First-principles data

## SrCa3SiGeO8 in C2
HSE06 hybrid DFT results
volume: 14.1 Å³/atom

## TaMo5 in Cmmm
r2SCAN meta-GGA results
volume: 16.0 Å³/atom

## orthorhombic Nb2V3Zn in Amm2
HSE06 hybrid DFT results
volume: 15.1 Å³/atom

## rhombohedral FeScF6 in R-3
MACE-MPA-0 (machine-learned potential) results
volume: 15.3 Å³/atom

## Ba2NCl in R-3m
DFT-LDA results
volume: 26.0 Å³/atom

## Cd3HgSe4 in R3m
HSE06 hybrid DFT results
volume: 29.1 Å³/atom

## monoclinic PdPt3Ag2S6 in C2/m
r2SCAN meta-GGA results
volume: 18.7 Å³/atom

## monoclinic PbP in C2/m
optB88-vdW results
volume: 26.5 Å³/atom